Computed values

Calculations on an isolated Ru atom adsorbed on the clean α-Al₂O₃(0001) surface with r2SCAN+rVV10 (remark: functionals disagree on its spin) yield a d_min(adatom–O) at the lowest-energy adsorption site of 2.20 Å, a height above the topmost atom of the clean surface at the most stable adsorption site of 1.66 Å, a Bader charge in the most favourable adsorption site of 0.02 e and an adatom local spin magnetic moment, magnitude, by Hirshfeld analysis at the energetically most favorable site of 3.57 μB.
Calculations on a single Zn adatom on bare α-quartz SiO2(0001), closed by siloxane bridges with r2SCAN+rVV10 yield a distance to the closest O atom at the transition state for the easiest surface hop of 3.58 Å, an adatom height at the transition state of the easiest hop, relative to the clean surface's outermost atom of 3.21 Å, a Bader charge in the transition state (TS) of the easiest hop of 0.03 e and a Hirshfeld spin moment (absolute value) of the diffusing adatom at the top of the lowest hopping barrier of 0.00 μB.